We ran DFT-PBEsol on Co-site Pt (PtCo) in orthorhombic Zr2CoNiSb2 (Fdd2) (1 in 4) and found that its electronic density of states near the Fermi level (within about 0.4 eV) is 0.533 states/eV per atom.
When Zn3Hg2Se2Te3 (Imm2) is calculated with Stillinger-Weber (force field), the bulk modulus B is 58 GPa.